Calculated properties

Crystal & Space group & Functional & Remark & Result \\
\hline
K2CaCdSb2 & P-4m2 & GGA-PBEsol & without LO-TO splitting & highest Γ-point phonon frequency 209 cm⁻¹ \\
TaZnSi2 & P4/mmm & rev-vdW-DF2 & - & E_form 0.11 eV/atom \\